KGd(SO4)2·H2O [P21/c]
functional: r²SCAN
mean Bader atomic volume of potassium: 20.5 Å³
mean Bader atomic volume of gadolinium: 14.1 Å³
mean Bader atomic volume of hydrogen: 2.0 Å³
mean Bader atomic volume of sulfur: 3.4 Å³
mean Bader atomic volume of oxygen: 15.8 Å³

HoInTe2 [R-3m]
functional: r²SCAN+rVV10
mean Bader atomic volume of holmium: 17.5 Å³
mean Bader atomic volume of indium: 29.4 Å³
mean Bader atomic volume of tellurium: 42.2 Å³

Ti3Co2Zn3 [P-62m]
functional: r²SCAN
mean Bader atomic volume of titanium: 10.3 Å³
mean Bader atomic volume of cobalt: 16.1 Å³
mean Bader atomic volume of zinc: 16.4 Å³

Sr2Au3Ga4Si [P-4m2]
functional: r²SCAN
mean Bader atomic volume of strontium: 18.7 Å³
mean Bader atomic volume of gold: 27.3 Å³
mean Bader atomic volume of gallium: 17.2 Å³
mean Bader atomic volume of silicon: 21.9 Å³